DFT results

## tetragonal Ag-Cu compound Ag₅Cu [P4/mmm]
TM results
density of states within about 0.2 eV of the Fermi energy: 0.272 states/eV per atom

## trigonal Y-Pt-Pd-Al compound Y₂Pt₃PdAl₂ [P3m1], -1% uniaxial deformation along [0001]
vdW-DF2 results
atomic volume: 20.3 Å³/atom

## rhombohedral W-Al compound WAl₅ [R32], ε_biax = +1% in the (101̄0) plane
OFR2 results
density of states within about 0.2 eV of the Fermi energy: 0.269 states/eV per atom
ΔE vs. the undeformed cell: 2.580 meV/atom
average in-plane stress (tensile positive): 3.004 GPa

## tetragonal Rh-Cu-Ag compound Rh₃Cu₂Ag₂ [I4/mmm]
r²SCAN+D3(BJ)-ATM results
density of states within about 0.4 eV of the Fermi energy: 0.827 states/eV per atom
spin polarization near the Fermi level: -16.72 %
maximum spin magnetic moment on a single atom: 0.780 μB

## tetragonal yttrium scandium gallium carbide (YSc₂GaC) [P4/mmm]
HSE06 results
atomic volume: 19.5 Å³/atom

## orthorhombic Cd₂MnPN₄ [Amm2], lattice fixed to that of Zn₂MnPN₄
r2SCAN results
Debye temperature derived from elastic moduli: 348.9 K

## monoclinic gallium aluminum phosphide (Ga₂AlP₃) [Cm], ε_biax = -1% in the (010) plane
mBJ results
theoretical energy band gap: 2.21 eV

## triclinic Cu₂HgSiSeTe₃ [P1]
HSE06 results
remark: doubtful: it includes the strain energy of another functional's geometry
total energy with respect to the Cm configuration with 67% unlike-atom pairs: 17.49 meV/atom